{"compound": "tetragonal copper dialuminide", "space_group": "I4/mcm", "system": "C16 structure, in shear on (011) along [11-1], other stresses relaxed", "method": "r2SCAN", "length of the most stretched Cu–Al bond at 28% shear strain [angstrom]": 3.298}